r²SCAN run on reduced-density amorphous InGaZnO₄ (ρ = 5.24 g cm⁻³), In atom (neighbours O at 2.02, 2.11, 2.14, 2.24 and 2.26 Å; nearest metal Zn at 3.11 Å; 3.12 Å from the defect) at an O vacancy holding two H (charge +1; as two H on metals; the missing O was bonded to 2 Ga and 2 Zn; nearest metals Ga at 1.8 Å, Zn at 2.1 Å, Ga at 2.7 Å, Zn at 3.0 Å and Zn at 3.6 Å) (remark: a learned potential made the glass; the structure isn't a minimum in HSE06; this method's Ga and In couplings were 30 to 70% too small in two measured radicals; the isotropic part lacks core polarization; this form is never the stable one in HSE06) finished: ¹¹⁵In isotropic hyperfine coupling constant = -37.0 MHz, ¹¹⁵In A-tensor principal value (smallest by absolute value) = -36.1 MHz, principal value of A(¹¹⁵In) with the second-largest magnitude = -37.0 MHz, ¹¹⁵In hyperfine coupling tensor principal component (largest in magnitude) = -38.0 MHz
HSE06 on r2SCAN geometries run on amorphous InGaZnO_x (In/Ga/Zn molar ratio 2/1/2), In atom (neighbours O at 2.15, 2.15, 2.15, 2.16 and 2.17 Å; nearest metal Zn at 2.94 Å; 4.52 Å from the defect) at an O vacancy holding one H (charge 0; as H on metal; the missing O was bonded to 2 In and 1 Zn; nearest metals Zn at 1.8 Å, In at 2.1 Å, In at 2.4 Å, Zn at 2.9 Å and Ga at 3.6 Å) (remark: not checked against measurements; a learned potential made the glass; this method's Ga and In couplings were 30 to 70% too small in two measured radicals; the isotropic part lacks core polarization; this form is never the stable one in HSE06) finished: ¹¹⁵In isotropic hyperfine coupling constant = 43.8 MHz, ¹¹⁵In A-tensor principal value (smallest by absolute value) = 42.9 MHz, principal value of A(¹¹⁵In) with the second-largest magnitude = 43.5 MHz, ¹¹⁵In hyperfine coupling tensor principal component (largest in magnitude) = 44.9 MHz
HSE06 on r2SCAN geometries run on amorphous InGaZnO_x (In/Ga/Zn molar ratio 3/1/1), In atom (neighbours O at 2.07, 2.11, 2.13, 2.16 and 2.22 Å; nearest metal In at 3.25 Å; 3.79 Å from the defect) at an O vacancy (charge +1; the missing O was bonded to 1 In and 3 Zn; nearest metals In at 2.1 Å, Zn at 2.2 Å, Zn at 2.5 Å, Zn at 2.7 Å and Zn at 3.3 Å) (remark: not checked against measurements; a learned potential made the glass; it may ionize in a larger cell; this method's Ga and In couplings were 30 to 70% too small in two measured radicals; the isotropic part lacks core polarization; this form is never the stable one in HSE06) finished: ¹¹⁵In isotropic hyperfine coupling constant = 170 MHz, ¹¹⁵In A-tensor principal value (smallest by absolute value) = 167 MHz, principal value of A(¹¹⁵In) with the second-largest magnitude = 168 MHz, ¹¹⁵In hyperfine coupling tensor principal component (largest in magnitude) = 174 MHz
LAK on r2SCAN geometries run on amorphous indium-zinc oxide (1:2 In:Zn), In atom (neighbours O at 2.14, 2.16, 2.17, 2.18, 2.22 and 2.28 Å; nearest metal Zn at 3.12 Å; 5.46 Å from the defect) at an O vacancy holding one H (charge 0; as H on metal; the missing O was bonded to 1 In and 3 Zn; nearest metals Zn at 2.0 Å, Zn at 2.2 Å, Zn at 2.3 Å, In at 2.4 Å and Zn at 2.7 Å) (remark: not checked against measurements; a learned potential made the glass; it may ionize in a larger cell; the isotropic part lacks core polarization; this form is never the stable one in HSE06) finished: ¹¹⁵In isotropic hyperfine coupling constant = 21.5 MHz, ¹¹⁵In A-tensor principal value (smallest by absolute value) = 20.7 MHz, principal value of A(¹¹⁵In) with the second-largest magnitude = 21.1 MHz, ¹¹⁵In hyperfine coupling tensor principal component (largest in magnitude) = 22.7 MHz
HSE06 on r2SCAN geometries run on amorphous InGaZnO_x (In/Ga/Zn molar ratio 3/1/2), In atom (neighbours O at 2.16, 2.18, 2.19, 2.21, 2.29 and 2.36 Å; nearest metal In at 3.32 Å; 5.32 Å from the defect) at an O vacancy (charge +1; the missing O was bonded to 1 In and 2 Zn; nearest metals In at 2.0 Å, Zn at 2.1 Å, Zn at 2.2 Å, In at 3.3 Å and Ga at 3.5 Å) (remark: not checked against measurements; a learned potential made the glass; this method's Ga and In couplings were 30 to 70% too small in two measured radicals; the isotropic part lacks core polarization; this form is never the stable one in HSE06) finished: ¹¹⁵In isotropic hyperfine coupling constant = 43.5 MHz, ¹¹⁵In A-tensor principal value (smallest by absolute value) = 42.7 MHz, principal value of A(¹¹⁵In) with the second-largest magnitude = 42.9 MHz, ¹¹⁵In hyperfine coupling tensor principal component (largest in magnitude) = 44.9 MHz